First-principles data

With r2SCAN meta-GGA, we obtain for a (101)-oriented surface of IrYNaO₄ (space group No. 62) a surface formation energy of 1.40 J/m2.